Calculated properties

Nb2CoIr3 in C2/m / HSE06 (remark: doubtful: the cell and its end members may not have kept one structure) / energy of mixing from NbCo2 and NbIr2 in the Fd-3m structure: -255.3 meV/atom
LaCoZn in P-6m2, hexagonal, on the lattice of LaIrZn / TM / density of states within about 0.2 eV of the Fermi level: 1.072 states/eV per atom / mean Fermi velocity: 2.636 10⁵ m/s / spin polarisation near the Fermi level: -23.37 % / largest spin moment on one atom: 0.935 μB
TaAlB4 in P6/mmm, hexagonal / r²SCAN / theoretical band gap: 0.00 eV
FeZn2Cu in P4/mmm / r²SCAN (remark: without LO-TO splitting) / highest zone-center phonon frequency: 244 cm⁻¹
CaMnBr4Cl2 in C2, monoclinic / LDA / net magnetic moment: 0.38 μB per atom
SrCa3Au4As4 in C2/m, monoclinic / SevenNet-l3i5 (machine-learned potential) / shear modulus (Hill average): 18.53 GPa / Young's modulus (Hill average): 49.91 GPa / highest zone-centre vibration of the computed cell: 190.1 cm⁻¹ / Poisson's ratio (Hill average): 0.347 / longitudinal speed of sound in a polycrystal: 3.232 km/s / transverse speed of sound in a polycrystal: 1.565 km/s
Ti2Nb2CN3 in P4mm, tetragonal / BLYP (remark: doubtful: it includes the strain energy of another functional's geometry) / formation energy: -1.19 eV per atom
K2NaIrH6 in Fm-3m, cubic / LDA / volume: 12.1 Å³ per atom